DFT results

When Ca(BrO3)2·H2O [P21/c] is calculated with r2SCAN, the formation energy from the elements is -0.79 eV per atom.
When DyFe4Si2 [Pnnm] is calculated with r2SCAN, for the best-conducting or the mean polarisation (remark: above a zero of ε1 at 3.10 eV that is too damped to count), the energy ħω_pl of the lowest plasma resonance (highest-conductivity or mean polarisation) is 17.82 eV.
When CaPdGa(101) [Pnma] is calculated with r2SCAN, the surface formation energy is 0.75 J m⁻².
When TiTaMo [Cm] (spin-unpolarized) is calculated with r2SCAN+rVV10, the formation energy from the elements is -0.07 eV per atom.
When Ag3Cd [I4/mmm] is calculated with r2SCAN, the λ⟨ω²⟩ (r2SCAN) is 31 meV² and the r2SCAN logarithmically averaged phonon energy ħω_log is 10.8 meV.
When CuAl2Se3I [P1] is calculated with HSE06, the mean atomic volume is 26.1 Å^3/atom.
We ran HSE06 on AgPS [Pnma] and found that its calculated smallest valence-to-conduction band separation at the same k-point is 1.05 eV.
When KLiTe(001) [P4/nmm] is calculated with r2SCAN, the surface formation energy is 0.16 J m⁻².